SiGe (Pmm2), Co substituting for Si (site 3 of 5), 1 in 16 by DFT (LDA) (remark: doubtful: it includes the strain energy of another functional's geometry) -> substitution energy 1.3 eV